Computed values

When Mg2HgS3 in Fdd2 is calculated with r²SCAN+rVV10, the calculated density is 4.09 g cm⁻³, the decomposition energy (negative if stable) is 54 meV atom⁻¹ and the atomisation energy per atom is 3.42 eV/atom.

We ran r2SCAN on orthorhombic ordered Mg$_{0.75}$Zn$_{0.25}$O in No. 31 and found that its calculated density is 3.56 g cm⁻³, its decomposition energy (negative if stable) is 82 meV atom⁻¹ and its atomisation energy per atom is 4.80 eV/atom.